[r2SCAN ΔSCF] IGZO [P2/m, no. 10], tungsten on the indium site next to the oxygen self-interstitial (W_In–Oᵢ), Ga and Zn ordered in rows, charge +1, on the In site with 6 O at 2.17 to 2.23 Å, atom: O with 1 W at 1.99 Å, 2 In at 2.08 Å and 4 O at 2.29 to 2.39 Å, part of the defect (remark: such values missed their lab check): O 1s core-level shift with respect to the site-averaged pristine bulk value = -0.09 eV, initial-state term of ΔE_B(O 1s) (reference: mean over O sites in the perfect lattice) = 0.22 eV, ΔE_B(O 1s) due to final-state effects (vs. site-averaged O in the pristine host) = -0.31 eV